First-principles data

orthorhombic ordered AlP₀.₆Sb₀.₄ (space group No. 44), (100) face, 6.1 Å thick layer; DFT-PBEsol; E_surf 0.8 J/m²
monoclinic Zn₂Pt₁₆Si₉ (space group No. 8), pair arrangement: intermediate; hybrid DFT (HSE06) (remark: doubtful: it includes the strain energy of another functional's geometry); pair interaction energy E_int (negative values indicate attraction) 0.476 eV